r²SCAN predicts that a (010)-oriented surface of NbW3Mo8 in Cmmm (film thickness 4.7 Å) has a surface energy per unit area of 3.88 J m-2.

HSE06 predicts that a (110)-oriented surface of LaYAgZn in P4mm (film thickness 10.2 Å) (remark: doubtful: it includes the strain energy of another functional's geometry) has a surface energy per unit area of 0.95 J m-2.

r²SCAN+SOC predicts that a (110)-oriented surface of YPdAuIn in F-43m (film thickness 7.2 Å) (remark: doubtful: it includes the strain energy of another functional's geometry) has a surface energy per unit area of 1.03 J m-2.

r²SCAN predicts that a (001)-oriented surface of FeCo4Ni4 in I4/mmm (film thickness 5.2 Å) has a surface energy per unit area of 2.55 J m-2.

PBEsol predicts that a (010)-oriented surface of Sn2STe in Pmc21 (film thickness 13.8 Å) (remark: doubtful: the cells may differ in a second way, such as a distortion that only some of them made, so their differences needn't come from the stated change) has a surface energy per unit area of 0.29 J m-2.

LDA gives the (010) surface of Mg2CdS2Se in Cmc21 (3.6 Å film) (remark: doubtful: it includes the strain energy of another functional's geometry) a surface energy per unit area of 0.46 J m-2.

PBEsol predicts that a (11-20)-oriented surface of Mg2Ag3In in P-3m1 (film thickness 7.0 Å) has a surface energy per unit area of 0.88 J m-2.

HSE06 gives the (110) surface of CoCu3Al4 in P4/mmm (10.3 Å film) (remark: doubtful: it includes the strain energy of another functional's geometry) a surface energy per unit area of 1.19 J m-2.

HSE06 gives the (001) surface of Ti2GeO6 in P42/mnm (17.6 Å film) a surface energy per unit area of 1.95 J m-2.

PET-OMat-S (machine-learned potential) predicts that a (110)-oriented surface of TaRu2Fe in Fm-3m (film thickness 6.5 Å) has a surface energy per unit area of 2.39 J m-2.

HISS predicts that a (100)-oriented surface of VAu in P21/m (film thickness 10.9 Å) (remark: doubtful: it includes the strain energy of another functional's geometry) has a surface energy per unit area of 1.37 J m-2.

PBEsol gives the (100) surface of Pt3Ni in I4/mmm (5.7 Å film) a surface energy per unit area of 2.30 J m-2.